bare tungsten(110), reaction MoCp2H2 → MoH(C5H5)2* + H* (MoCp2H2 = bis(cyclopentadienyl)dihydridomolybdenum) at a full inhibitor layer of aniline (bound by aniline → C6H6N* + ½ H2; 2.7 per nm²), in-plane cell area 1.48 nm² by r2SCAN+rVV10 (remark: not checked against measurements; a spectator ligand has slipped on or left its metal; other bonds change too; the inhibitors move aside, over an unknown barrier) -> energy change of reaction from isolated reactants to adsorbed products 0.15 eV
amorphous HfO2 with 6.7 OH per nm², reaction [CH3S]* + HfCl4 → Cl* + [CH3S]HfCl3 at a full inhibitor layer of methanethiol (bound by MeSH + OH* → CH3S* + H2O; 3.3 per nm²), less one molecule per cell,, 1.19 nm² cell by rev-vdW-DF2//r2SCAN+rVV10 (remark: not checked against measurements; in the adsorbed product the ligand only bridges to the surface; one patch of a glass that a learned potential made) -> energy change of reaction from isolated reactants to adsorbed products -1.23 eV
hydroxylated monoclinic ZrO2(-111), with 4.5 bridging OH per nm², carrying the product of Ru(acac)2(CO)2 → Ru(acac)(CO)2* + acac*, reaction Ru(acac)(CO)2* + H2 → RuH(CO)2* + Hacac, in-plane cell area 1.33 nm² by HSE06-D3(BJ)//r2SCAN+rVV10 (remark: not checked against measurements; the precursor's own reaction is doubtful) -> energy change of reaction from isolated reactants to adsorbed products 1.03 eV, reaction energy to the fully separated products, referenced to the separated reactants 1.49 eV, energy cost of desorbing the volatile by-product 0.46 eV
bare copper(111), reaction Ru(EtCp)(dmpd) → C14H19Ru* + H* (by C-H scission; Ru(EtCp)(dmpd) = (2,4-dimethylpentadienyl)(ethylcyclopentadienyl)ruthenium) at a full inhibitor layer of acetylacetone (enol) (bound by Hacac → C5H7O2* + ½ H2; 2.7 per nm²), in-plane cell area 1.48 nm² by optB88-vdW//r2SCAN+rVV10 (remark: not checked against measurements; the inhibitors move aside, over an unknown barrier) -> energy change of reaction from isolated reactants to adsorbed products 0.78 eV